{"compound": "amorphous multicomponent oxide with In, Ga and Zn cations in a mole ratio of 1:4:1", "system": "O atom (bonded to 2 In and 2 Ga; 3.48 Å from the defect) at interstitial H (charge -1; as a hydroxyl; nearest metals Ga at 2.3 Å, Ga at 2.5 Å, Ga at 2.5 Å, Ga at 2.9 Å and In at 3.3 Å)", "method": "r2SCAN", "remark": "not checked against measurements; a learned potential made the glass; metals trap two of the electrons, and in HSE06 such forms are almost never as stable as charge +1; includes a lasting rearrangement of the glass; without the cell's charged background, about 0.2 eV higher per unit of positive charge; with the core hole its sign may differ", "initial-state oxygen 1s core-electron binding energy minus its mean value in the film without defects [eV]": 0.82, "initial-state ΔBE(O 1s) vs. the same atom without the defect [eV]": 0.18}
{"compound": "6-cation-layer rutile (P42/mnm) TiO2(110) slab in vacuum", "system": "2×1 cell, bare, doped with 2 In for Ti and 1 O vacancy per 38 Å² cell, dopants in the second cation layer", "method": "PBEsol on r2SCAN+rVV10 geometries", "remark": "not checked against measurements", "solution energy (taking up bixbyite In2O3 and giving off rutile TiO2) [eV per In]": 1.130, "change in vacuum-level offset upon doping (face nearer the dopants minus far face) [eV]": -0.27}
{"compound": "orthorhombic zirconium disilicide", "space_group": "Cmcm, no. 63", "system": "atomic site-swapping disorder, long-range order parameter 0.49, where 1 is ordered and 0 random, atoms at rest, averaged over directions", "method": "PBEsol + Kubo-Greenwood", "remark": "not checked against measurements; the lattice partly rebuilt itself on relaxing; a cell changed shape, which a film might not allow; not fully relaxed", "ρ_res [micro-ohm cm]": 170}
{"compound": "gaseous SiH(NHtBu)2", "system": "name: bis(tert-butylamido)hydridosilicon", "method": "binary-encounter-Bethe (BEB) theory on G0W0 levels//ωB97X-D3(BJ)", "remark": "not checked against measurements", "total ionisation cross section σ_ion for 8 eV electrons [Å²]": 0.183, "total ionisation cross section σ_ion for 10 eV electrons [Å²]": 0.762, "total ionisation cross section σ_ion for 12 eV electrons [Å²]": 1.71, "total ionisation cross section σ_ion for 15 eV electrons [Å²]": 4.95, "total ionisation cross section σ_ion for 20 eV electrons [Å²]": 12.4, "total ionisation cross section σ_ion for 30 eV electrons [Å²]": 22.9}
{"compound": "SiH2(NEt2)2 adsorbed on bare Pd(111)", "system": "coverage 0.61 per nm², intact", "method": "r2SCAN+rVV10", "remark": "this method missed its lab check; at best metastable, as a reacted form is lower in r2SCAN+rVV10", "adsorption energy, negative when adsorption is favourable [eV]": -1.72}
{"compound": "clean GaAs(001)-c(4×4)β surface", "system": "reaction InCl(g) → InCl* (adsorption of a growth species), 1.28 nm² cell", "method": "HSE06-D3(BJ)//r2SCAN+rVV10", "remark": "not checked against measurements; a bond of the slab itself opens", "energy of adsorption (negative when energetically favourable) [eV]": -1.21}
{"compound": "wurtzite AlN with Y on 33.3% of the cation sites", "system": "(0001) film at +1% biaxial strain, one quasi-random Al32Y16N48 cell, uniform polarization reversal through the layered hexagonal structure", "method": "LDA", "remark": "not checked against measurements", "ferroelectric switching energy barrier [meV per formula unit]": 250.6, "energy of the switched state relative to the initial state, with the dopant sites unchanged [meV per formula unit]": 0.9}
{"compound": "the reaction HF* → F* + H* on Ru/Si-terminated CsCl-type RuSi(110) precovered with 14.4 F per nm²", "system": "0.97 nm² cell", "method": "harmonic transition-state theory on RPBE//rev-vdW-DF2", "remark": "the layer has a lower arrangement that the search missed; the surface itself rearranges; counts from the reactant's rearranged layer; the search may have missed a lower arrangement of the layer; may include a further rebuilding of the surface; the layer is metastable", "base-10 logarithm of the reaction probability per incident gas molecule at 300 °C, if not blocked by the layer": -17.9}